rock-salt HfC (space group Fm-3m, no. 225) was studied in r²SCAN, where its shear modulus equals 195 GPa and its Young's modulus of elasticity equals 463 GPa. Experimentally, it has a shear modulus of 179 GPa (ceramic, 298 K, self-bonded sintered compact) and a Young's modulus of 400 GPa (293 K).